DFT results

Within optB88-vdW//rev-vdW-DF2, the elementary step Mo(PF3)6* → Mo(PF3)5* + PF3* over Mo(110) in the presence of 8.0 preadsorbed CO species per nm² (1.75 nm² cell) (remark: the same calculation in rev-vdW-DF2 missed its lab check on clean surfaces' barriers) is found to have an activation energy from the adsorbed reactant of 1.28 eV and an ETS relative to the gas-phase reactant of 0.42 eV.
the reaction Rh(C2H4)2(acac)* → Rh(C2H4)2* + acac* on Rh(111) precovered with 11.4 Al per nm² (1.57 nm² cell, acac: acetylacetonate) was studied in RPBE//rev-vdW-DF2 (remark: the surface itself rearranges; it may split as it lands; the layer has a lower arrangement that the search missed; the search may have missed a lower arrangement of the layer), where its activation energy from the adsorbed reactant equals 0.41 eV.